1. O2PbSn (P4mm, tetragonal), ultrathin sheet, layer count 1: DFT-LDA (remark: doubtful) conduction band minimum below the vacuum level 3.03 eV
2. SnSiO4 (Pmn21), (100) surface, 7.4 Å film: HSE06@PBE conduction band minimum below the vacuum level 5.61 eV